Simulation summary

1. Ba₂TiSnO₆ (#99): rigid-ion Morse (force field) (remark: doubtful) enthalpy of mixing ΔH_mix from the R3m end members BaTiO₃ and BaSnO₃ -2.093 meV/atom